First-principles data

Formula  System  Method  Remark  Result
TiF4/purge/AlCl3/purge/H2/purge thermal ALD cycle for TiAl on γ-TiAl(110) (Al-terminated)  doses: 10 Pa for 2 s then 100 Pa for 10 s then 100 Pa for 10 s, with 5 s purges  a mean-field microkinetic model on r2SCAN+rVV10//rev-vdW-DF2 (worse than guessing on published processes)  this model missed its lab check; saturation is unsure, as dense layers rebuild the surface; the slab's lower magnetic state isn't used; no growth of TiAl; that may be false, as this functional puts deposition too far uphill  net Al deposition per ALD cycle at 300 °C -0.041 atoms/nm²; net Ti deposition per ALD cycle at 300 °C -0.041 atoms/nm²
thermal ALD of RuAl on Al-terminated RuAl(100) from Ru(dmbd)(CO)3, then AlH3(N(CH3)3)  doses: 10 Pa for 2 s then 100 Pa for 10 s, with 5 s purges, dmbd: 2,3-dimethylbutadiene  a mean-field microkinetic model on rev-vdW-DF2 (worse than guessing on published processes)  this model missed its lab check; growth from the precursor alone may be false; the model has no sink for the precursor's carbon, so any that stays limits growth; some by-products' volatility is assumed; unlimited, CVD-like growth from an endless supply of gas, off the film's composition, with solid C favoured; the co-reactant alone keeps depositing its own metal  net Al deposition per ALD cycle at 400 °C 120000 atoms/nm²; net Ru deposition per ALD cycle at 400 °C 0.16 atoms/nm²